Crystal; Symmetry; System; Functional; Remark; Result
one Li atom on a suspended 1H-MoS₂ monolayer having a single upper-face S vacancy, with 6% biaxial tensile strain; -; -; r²SCAN+rVV10; this method missed its lab check; "binding strength at the deepest site, measured from the isolated atom (positive if bound) 3.19 eV; transition-state energy relative to the isolated atom, for passage through the sheet -1.06 eV; formation energy at the most stable site, referenced to bulk Li -1.57 eV; formation energy of the pass-through transition state, referenced to bulk Li 0.57 eV; ΔE at the most stable site, relative to an adatom on the defect-free sheet -0.39 eV; saddle-point energy for permeation through the sheet, relative to an adatom on the pristine sheet 1.75 eV"
ruthenium metal; P6₃/mmc; H-N pair (interstitial H and interstitial N), 3.51 Å pair in a 96-site cell, first shells of 6 Ru for H and 6 Ru for N, 1 host atom common to both; PBEsol on rescaled r²SCAN geometries; not checked against measurements; binding energy (positive for attraction) -0.052 eV
one Si atom on unsupported monolayer graphene containing a six-atom ring vacancy with substitutional O at its 6 edge sites; -; -; HSE06-D3(BJ) on r²SCAN+rVV10 geometries; barely checked against measurements; BE at the most stable site (vs. gas-phase atom, positive if bound) 2.78 eV
nickel monoaluminide; Pm3̄m; F-O pair (F off-centre on a vacant Ni site and O off-centre on a vacant Ni site), CsCl-type, 108 sites, relaxed pair distance 2.39 Å, unrelaxed site spacing 4.05 Å, sharing 2 host nearest neighbours, F neighbours 2 Al, O neighbours 4 Al + 1 Ni; DFT (r2SCAN); "not checked against measurements; may include binding to the vacancies beside the guests; the interaction reaches far, so further shells and periodic images may matter"; binding energy (positive for attraction) 0.546 eV
isolated W atom on a suspended pristine 1T-PtS₂ monolayer; -; -; RPBE on r²SCAN+rVV10 geometries; "the same calculation in r2SCAN+rVV10 missed its lab check; may not be converged; at its deepest site the atom has taken the place of one Pt, which it pushed off"; binding strength at the deepest site, measured from the isolated atom (positive if bound) 5.47 eV
one Cd atom on free-standing monolayer 1H-WS2 with a vacancy of one W and all its six S neighbours; -; -; rev-vdW-DF2 on r²SCAN+rVV10 geometries; "the same calculation in r2SCAN+rVV10 missed its lab check; the empty opening is metastable"; "binding strength at the deepest site, measured from the isolated atom (positive if bound) 3.79 eV; ΔE at the most stable site, relative to an adatom on the defect-free sheet -3.63 eV"
Cu; Fm-3m; Ir-O pair (Ir on Cu's site and interstitial O), 108-site supercell, 3.16 Å apart, sharing 3 host neighbours, O beside 6 Cu; PBEsol on rescaled r²SCAN geometries; not checked against measurements; binding energy (positive for attraction) -0.112 eV
CuAl2; I4/mcm; Mn-C pair (Mn on Cu's site and interstitial C), θ phase structure, 96-site supercell, 5.69 Å apart, sharing no host neighbours, C beside 4 Al; RPBE on rescaled r²SCAN geometries; "not checked against measurements; the functionals find different magnetic states; may not be converged with the k-mesh"; binding energy (positive for attraction) -0.015 eV
aluminum; Fm3̄m; Mn-Mn pair (Mn on Al's site), separated by 4.87 Å in a supercell with 108 lattice sites, nominal site-to-site distance 4.88 Å, 2 host atoms adjacent to both, local moments oppositely aligned; RPBE on rescaled r²SCAN geometries; "the same calculation in r2SCAN missed its lab check on indium's pairs in Cu and Ag; may not be converged with the k-mesh"; binding energy (positive for attraction) 0.059 eV
Mo; Im-3m; W-H pair (W on Mo's site and interstitial H), 108-site supercell, 2.88 Å apart, sharing 2 host neighbours, H beside 4 Mo; RPBE on rescaled r²SCAN geometries; not checked against measurements; binding energy (positive for attraction) -0.014 eV
Cs adatom on free-standing 1H-MoSe₂ monolayer with a Mo monovacancy; -; -; rev-vdW-DF2 on r²SCAN+rVV10 geometries; the same calculation in r2SCAN+rVV10 missed its lab check; "binding strength at the deepest site, measured from the isolated atom (positive if bound) 2.81 eV; transition-state energy relative to the isolated atom, for passage through the sheet 1.64 eV; ΔE at the most stable site, relative to an adatom on the defect-free sheet -1.34 eV; saddle-point energy for permeation through the sheet, relative to an adatom on the pristine sheet 3.12 eV"
Ca adatom on free-standing 1H-MoSe₂ monolayer with a Mo monovacancy; -; -; r²SCAN+rVV10; this method missed its lab check; "binding strength at the deepest site, measured from the isolated atom (positive if bound) 6.36 eV; transition-state energy relative to the isolated atom, for passage through the sheet -4.14 eV; formation energy at the most stable site, referenced to bulk Ca -4.12 eV; formation energy of the pass-through transition state, referenced to bulk Ca -1.91 eV; ΔE at the most stable site, relative to an adatom on the defect-free sheet -4.93 eV; saddle-point energy for permeation through the sheet, relative to an adatom on the pristine sheet -2.72 eV"
rhodium metal; Fm3̄m; Ti-C pair (Ti on Rh's site and interstitial C), 108-site supercell, pair separation 3.36 Å, 3 common host neighbors, C coordinated by 6 Rh; PBEsol on rescaled r²SCAN geometries; not checked against measurements; binding energy (positive for attraction) 0.103 eV
one Se atom on free-standing monolayer h-BN with a four-atom hole (one N and its three neighbours) whose 6 rim atoms are replaced by O; -; -; rev-vdW-DF2 on r²SCAN+rVV10 geometries; "barely checked against measurements; a site away from the opening is lower"; "BE at the most stable site (vs. gas-phase atom, positive if bound) 0.27 eV; ΔE vs a pristine-sheet adatom (deepest site) 0.40 eV"
Ca adatom on freestanding 1H-MoS₂ (monolayer) with one Mo atom substituted by Nb; -; -; RPBE on r²SCAN+rVV10 geometries; the same calculation in r2SCAN+rVV10 missed its lab check; "binding strength at the deepest site, measured from the isolated atom (positive if bound) 2.52 eV; transition-state energy relative to the isolated atom, for passage through the sheet 5.45 eV; ΔE at the most stable site, relative to an adatom on the defect-free sheet -1.77 eV; saddle-point energy for permeation through the sheet, relative to an adatom on the pristine sheet 6.20 eV"
one Sc atom on suspended single-layer 1T-HfS₂ with a closest-spaced pair of V_S, one per face; -; -; r²SCAN+rVV10; "this method missed its lab check; a site away from the opening is lower"; "binding strength at the deepest site, measured from the isolated atom (positive if bound) 4.62 eV; formation energy at the most stable site, referenced to bulk Sc -0.42 eV; ΔE at the most stable site, relative to an adatom on the defect-free sheet -0.36 eV"
iridium; Fm3̄m; F-O pair (F off-centre on a vacant Ir site and O off-centre on a vacant Ir site), 108-site cell, pair separation 2.36 Å (lattice sites 2.72 Å apart), no host neighbours in common, CN(F–Ir) = 3, CN(O–Ir) = 2; PBEsol on rescaled r²SCAN geometries; "the same calculation in r2SCAN missed its lab check on indium's pairs in Cu and Ag; may include binding to the vacancies beside the guests; the interaction reaches far, so further shells and periodic images may matter"; binding energy (positive for attraction) 0.616 eV
one N atom interacting with a free-standing 1H-WS₂ monolayer containing one V_S on its top face; -; -; rev-vdW-DF2 on r²SCAN+rVV10 geometries; barely checked against measurements; "BE at the most stable site (vs. gas-phase atom, positive if bound) 6.49 eV; adsorption energy referenced to ½ N₂, at the deepest site -1.37 eV; ΔE vs a pristine-sheet adatom (deepest site) -5.25 eV"
Ca on free-standing 1L h-BN with a single-ring hexavacancy; -; -; HSE06+rVV10 on r²SCAN+rVV10 geometries; the same calculation in r2SCAN+rVV10 missed its lab check; "binding strength at the deepest site, measured from the isolated atom (positive if bound) 5.95 eV; ΔE at the most stable site, relative to an adatom on the defect-free sheet -5.73 eV"
nickel monosilicide; Pnma; As-H pair (As on Si's site and interstitial H), MnP prototype, 96-site supercell, pair distance 2.15 Å, 2 common host neighbours, H coordinated by 3 Ni and 1 Si; PBEsol on rescaled r²SCAN geometries; not checked against measurements; binding energy (positive for attraction) -0.131 eV
one cadmium atom on an unsupported 1T-phase SnS₂ monolayer with one sulfur vacancy on the upper side; -; -; HSE06+rVV10 on r²SCAN+rVV10 geometries; "the same calculation in r2SCAN+rVV10 missed its lab check; a lower state that displaces an atom of the sheet isn't counted"; "binding strength at the deepest site, measured from the isolated atom (positive if bound) 0.93 eV; ΔE at the most stable site, relative to an adatom on the defect-free sheet -0.68 eV"
Re adatom on free-standing h-BN monolayer containing a four-atom nanopore (one N and its three nearest neighbours) with one H attached to each of its 6 rim atoms; -; -; r²SCAN+rVV10; "this method missed its lab check; a lower state that displaces an atom of the sheet isn't counted"; "binding strength at the deepest site, measured from the isolated atom (positive if bound) 0.31 eV; formation energy at the most stable site, referenced to bulk Re 7.65 eV; ΔE at the most stable site, relative to an adatom on the defect-free sheet -0.09 eV"
one strontium atom on an unsupported 1T-phase PtSe₂ monolayer with one selenium vacancy on the upper side; -; -; rev-vdW-DF2 on r²SCAN+rVV10 geometries; the same calculation in r2SCAN+rVV10 missed its lab check; "binding strength at the deepest site, measured from the isolated atom (positive if bound) 3.82 eV; transition-state energy relative to the isolated atom, for passage through the sheet -1.48 eV; ΔE at the most stable site, relative to an adatom on the defect-free sheet -1.59 eV; saddle-point energy for permeation through the sheet, relative to an adatom on the pristine sheet 0.76 eV"
one Cd atom on suspended single-layer h-BN with a 21.8° tilt GB made of 5-7 rings, N-N bonded; -; -; r²SCAN+rVV10; this method missed its lab check; "binding strength at the deepest site, measured from the isolated atom (positive if bound) 0.23 eV; transition-state energy relative to the isolated atom, for passage through the sheet 4.83 eV; formation energy at the most stable site, referenced to bulk Cd 1.10 eV; formation energy of the pass-through transition state, referenced to bulk Cd 6.16 eV; ΔE at the most stable site, relative to an adatom on the defect-free sheet -0.06 eV; saddle-point energy for permeation through the sheet, relative to an adatom on the pristine sheet 5.00 eV"